Calculated properties

Np2Pt2In [#127], (100) surface, 3.8 Å slab by LDA (remark: not the ground state) => magnetic moment 1.68 μB per atom
Hf5Cr3Zn4N4 [#8] by HSE06 => magnetic moment 0.53 μB per atom